Computed values

compound; case; method; R(P-C) in the transition-state geometry, new bond [Å]; R(H-C) in the transition-state geometry, new bond [Å]; d(P–H) at the TS (bond cleaved) [Å]; lower bound on the magnitude of the imaginary frequency at the transition state [cm-1]
otherwise H-covered 4H-SiC(000-1); reaction PH3(g) → PH2* + H* (dissociative adsorption) at two neighbouring top atoms (bare C and bare C), 0.98 nm² cell; r2SCAN+rVV10; 1.74; 2.08; 1.48; 293